CoBi3 [P21/c], (010) surface | r2SCAN+rVV10 | surface energy: 0.31 J m-2
thallium silver zinc selenide (TlAgZn2Se4) [I-42m], (103) facet | DFT (r2SCAN) | surface energy: 0.40 J m-2
scandium platinum germanide (ScPtGe) [Pnma], (210) facet | DFT (r2SCAN) | surface energy: 1.49 J m-2
bismuth niobium sulfide (BiNb2S4) [R-3m], (0001) facet | optB88-vdW | surface energy: 0.25 J m-2
antiperovskite Ca3PbO, (211) facet | DFT (r2SCAN) | surface energy: 0.94 J m-2
V3WRe4OsAl [I4/mmm], (112) facet | DFT (r2SCAN) | surface energy: 3.72 J m-2
Be5Ge2Si3N10 [C222], (601) facet | DFT (r2SCAN) | surface energy: 2.90 J m-2
SrSn3O4 [P-62c], (10-10) surface | DFT (r2SCAN) | surface energy: 0.41 J m-2
platinum indium phosphide (Pt3In2P2) [R-3m], (0001) facet | r2SCAN+rVV10 | surface energy: 1.05 J m-2
indium vanadium oxide (InVO4) [Pnma], (011) facet | r2SCAN+rVV10 | surface energy: 1.04 J m-2
Sr4Cd2As2Se3 [P-3m1], (0001) surface | r2SCAN+rVV10 | surface energy: 0.66 J m-2
Rb3Er2SbS6 [C2/m], (10-1) facet | DFT (r2SCAN) | surface energy: 0.30 J m-2